HSE06 gives substitutional C on the N site adjacent to a B vacancy in c-BN (charge state 0, S = 1, approximately C_3v symmetry) a total spin population on the B atoms of -0.03 electrons, a total spin population on the C atoms of -0.08 electrons and a total spin population on the N atoms of 2.12 electrons.